Calculated properties

With ωB97M-V//ωB97X-D3(BJ), we obtain for gas-phase fragmentation of the InF2(OH)⁻ anion to InF2⁻ and neutral OH (remark: not checked against measurements) a dissociation energy (T = 0 K) of 2.28 eV.
With ωB97M-V//ωB97X-D3(BJ), we obtain for the fragmentation pathway [TeO2F2]⁺ → TeOF2 + [O]⁺ (gas phase) (remark: not checked against measurements) a dissociation energy (T = 0 K) of 3.40 eV.
With ωB97M-V//ωB97X-D3(BJ), we obtain for the gas-phase dissociation Ru(MeCp)⁻ → Ru + MeCp⁻ (remark: not checked against measurements; a ground state's spin is unsure; an atom's spin-orbit lowering may be too small) a dissociation energy (T = 0 K) of 2.02 eV.
Calculations on the splitting of gaseous NbS⁻ into a neutral niobium atom and a singly charged sulfur anion with ωB97M-V//ωB97X-D3(BJ) (remark: not checked against measurements; unsure, as CCSD(T) disagrees; a ground state's spin is unsure; spin-contaminated) yield a dissociation energy (T = 0 K) of 4.33 eV.
Calculations on the gas-phase dissociation HNEt2⁺ → NEt2 + H⁺ (parent molecule: diethylamine) with ωB97M-V//ωB97X-D3(BJ) (remark: not checked against measurements) yield a dissociation energy (T = 0 K) of 9.43 eV.
Calculations on the gas-phase dissociation GeH(SiH3)⁺ (rearranged) → GeH⁺ + SiH3 with ωB97M-V//ωB97X-D3(BJ) (remark: not checked against measurements) yield a dissociation energy (T = 0 K) of 2.20 eV.
With ωB97M-V//ωB97X-D3(BJ), we obtain for BiF⁺ → F⁺ + Bi (gas phase) (remark: not checked against measurements) a dissociation energy (T = 0 K) of 13.04 eV.
With ωB97M-V//ωB97X-D3(BJ), we obtain for the gas-phase dissociation InCl(OtBu)⁻ → In(OtBu)⁻ + Cl (remark: not checked against measurements) a dissociation energy (T = 0 K) of 4.92 eV.
Calculations on the gas-phase reaction GeCl2(C2H4)⁻ → GeCl(C2H4) + Cl⁻ with ωB97M-V//ωB97X-D3(BJ) (remark: not checked against measurements) yield a dissociation energy (T = 0 K) of 1.42 eV.
With ωB97M-V//ωB97X-D3(BJ), we obtain for the fragmentation pathway [FeF2(CO)2]⁺ → FeF(CO)2 + [F]⁺ (gas phase) (remark: not checked against measurements; a ground state's spin is unsure) a dissociation energy (T = 0 K) of 12.88 eV.
Calculations on the fragmentation [AsH]⁺ → [As]⁺ + H (gas phase) with ωB97M-V//ωB97X-D3(BJ) (remark: not checked against measurements; an atom's spin-orbit lowering may be too small) yield a dissociation energy (T = 0 K) of 2.96 eV.
With ωB97M-V//ωB97X-D3(BJ), we obtain for the gas-phase dissociation PH2(iPr)⁺ → PH(iPr)⁺ (rearranged) + H (remark: not checked against measurements) a dissociation energy (T = 0 K) of 2.42 eV.
Calculations on the gas-phase dissociation Si(NMe2)2(OiPr)⁻ → Si(NMe2)2 + OiPr⁻ with ωB97M-V//ωB97X-D3(BJ) (remark: not checked against measurements) yield a dissociation energy (T = 0 K) of 2.40 eV.
Calculations on the gas-phase dissociation MoMeCl⁻ → MoCl + CH3⁻ with ωB97M-V//ωB97X-D3(BJ) (remark: not checked against measurements) yield a dissociation energy (T = 0 K) of 3.75 eV.
Calculations on the fragmentation pathway [ZrS2]⁺ → ZrS + [S]⁺ (gas phase) with ωB97M-V//ωB97X-D3(BJ) (remark: not checked against measurements; a ground state's spin is unsure; spin-contaminated) yield a dissociation energy (T = 0 K) of 7.31 eV.
With ωB97M-V//ωB97X-D3(BJ), we obtain for the gas-phase dissociation TiH3⁻ → TiH2 + H⁻ (remark: not checked against measurements) a dissociation energy (T = 0 K) of 2.97 eV.
With ωB97M-V//ωB97X-D3(BJ), we obtain for the gas-phase dissociation GeMe(OMe)⁺ → GeMe + OCH3⁺ (rearranged) (remark: not checked against measurements) a dissociation energy (T = 0 K) of 2.74 eV.
Calculations on the gas-phase dissociation InH3(NHMe2)⁻ (in loosely held pieces) → InH3⁻ + HNMe2 with ωB97M-V//ωB97X-D3(BJ) (remark: not checked against measurements; the ion is at best metastable; a dipole-bound anion wouldn't show in this basis) yield a dissociation energy (T = 0 K) of 0.28 eV.
Calculations on the gas-phase dissociation dmp⁺ (rearranged) → (CH3)2NCH2CH2⁺ (rearranged) + CH2 (parent molecule: 3-dimethylaminopropyl radical) with ωB97M-V//ωB97X-D3(BJ) (remark: not checked against measurements) yield a dissociation energy (T = 0 K) of 3.94 eV.
Calculations on the dissociation of RuF(CO)4⁺ into RuF(CO)3 and CO⁺ in the gas phase with ωB97M-V//ωB97X-D3(BJ) (remark: not checked against measurements) yield a dissociation energy (T = 0 K) of 7.58 eV.
With ωB97M-V//ωB97X-D3(BJ), we obtain for the fragmentation pathway [PF3]⁺ → PF2 + [F]⁺ (gas phase) (remark: not checked against measurements) a dissociation energy (T = 0 K) of 11.68 eV.
Calculations on the gas-phase dissociation SiCl2(NH2)2⁻ → SiCl(NH2)2 + Cl⁻ with ωB97M-V//ωB97X-D3(BJ) (remark: not checked against measurements; the ion is at best metastable) yield a dissociation energy (T = 0 K) of 1.24 eV.
Calculations on the gas-phase dissociation BH3(py)⁺ → BH3 + pyridine⁺ (py: pyridine) with ωB97M-V//ωB97X-D3(BJ) (remark: not checked against measurements) yield a dissociation energy (T = 0 K) of 2.05 eV.
With ωB97M-V//ωB97X-D3(BJ), we obtain for the gas-phase dissociation InCl2(OSiMe3)⁺ → InCl2⁺ + OSiMe3 (remark: not checked against measurements) a dissociation energy (T = 0 K) of 2.67 eV.
Calculations on the unimolecular decomposition GaBr⁻ → Ga⁻ + Br in vacuum with ωB97M-V//ωB97X-D3(BJ) (remark: not checked against measurements; an atom's spin-orbit lowering may be too small) yield a dissociation energy (T = 0 K) of 4.19 eV.
With ωB97M-V//ωB97X-D3(BJ), we obtain for the fragmentation pathway [IrOI2]⁺ → IrOI + [I]⁺ (gas phase) (remark: not checked against measurements; includes a large, rough spin-orbit shift; unsure, as CCSD(T) disagrees; a ground state's spin is unsure; spin-contaminated) a dissociation energy (T = 0 K) of 3.38 eV.
With ωB97M-V//ωB97X-D3(BJ), we obtain for the breakup of the free negative ion RhOCl2⁻ into RhOCl⁻ and Cl fragments (remark: not checked against measurements) a dissociation energy (T = 0 K) of 3.23 eV.
Calculations on the gas-phase reaction TiCl2I⁻ → TiClI + Cl⁻ with ωB97M-V//ωB97X-D3(BJ) (remark: not checked against measurements) yield a dissociation energy (T = 0 K) of 3.15 eV.
Calculations on the gas-phase dissociation ScCl2(OiPr)⁺ → ScCl(OiPr)⁺ + Cl with ωB97M-V//ωB97X-D3(BJ) (remark: not checked against measurements) yield a dissociation energy (T = 0 K) of 1.78 eV.
Calculations on the gas-phase dissociation InH2(OSiMe3)⁻ → InH(OSiMe3)⁻ + H with ωB97M-V//ωB97X-D3(BJ) (remark: not checked against measurements) yield a dissociation energy (T = 0 K) of 1.79 eV.
Calculations on gas-phase fragmentation of the TaCl4(OAc)⁻ anion to TaCl4⁻ and neutral OAc with ωB97M-V//ωB97X-D3(BJ) (remark: not checked against measurements; a ground state's spin is unsure) yield a dissociation energy (T = 0 K) of 4.88 eV.
With ωB97M-V//ωB97X-D3(BJ), we obtain for the gas-phase dissociation SiHEt2⁺ → SiHEt + C2H5⁺ (remark: not checked against measurements) a dissociation energy (T = 0 K) of 4.09 eV.